Calculated properties

clean Mo(110) surface, reaction [C4H7O]* + Mo(CO)6 → [C4H7O]Mo(CO)5* + CO at a full inhibitor layer of butanal (bound by butanal → C4H7O* + ½ H2; 5.9 per nm²), less one molecule per cell,, surface cell area 1.54 nm²
functional: rev-vdW-DF2//r2SCAN+rVV10
remark: not checked against measurements; the separated products may be too high
reaction energy (from the separated reactants to the separated products): 2.30 eV

decomposition of surface-bound BCl₂ to surface-bound BCl and Cl on Ru(0001) with 23.6 coadsorbed B atoms per nm², supercell area of 1.02 nm²
functional: rev-vdW-DF2
remark: not checked against measurements; the surface itself rearranges; the layer has a lower arrangement that the search missed; the search may have missed a lower arrangement of the layer
reaction energy (each species adsorbed separately): -0.70 eV

amorphous SiO₂ with 4.1 OH per 100 Å² of surface, reaction [C11H19O2]* + Hf(NMe2)4 → NMe2* + [C11H19O2]Hf(NMe2)3 (Hf(NMe2)4 = tetrakis(dimethylamido)hafnium) at a full inhibitor layer of 2,2,6,6-tetramethyl-3,5-heptanedione (enol) (bound by Hthd + OH* → C11H19O2* + H2O; 1.4 per nm²), surface cell area 1.45 nm²
functional: HSE06-D3(BJ)//r2SCAN+rVV10
remark: not checked against measurements; one patch of a glass that a learned potential made; the reference layer relaxed to a lower form; the slab has a lower form
reaction energy (from the separated reactants to the adsorbed products): -1.13 eV
reaction energy (from the separated reactants to the separated products): -0.70 eV